Simulation summary

ordered W0.5Mo0.5S2, 2D slab, uniaxially strained in-plane by +1%, normal to a shortest lattice vector by DFT-r2SCAN -> lattice constant a 3.176 Å, lattice constant b 5.571 Å, mean distance to the nearest neighbour 2.408 Å, height between the outermost atoms 3.105 Å, shortest distance from S to its first shell of neighbours 2.407 Å, longest distance from S to its first shell of neighbours 2.424 Å
HfZrTiN3 in Imm2 by DFT-PBEsol -> lattice constant a 3.134 Å, lattice constant b 4.439 Å, lattice constant c 9.403 Å, density 9.129 g/cm³, mean distance to the nearest neighbour 2.187 Å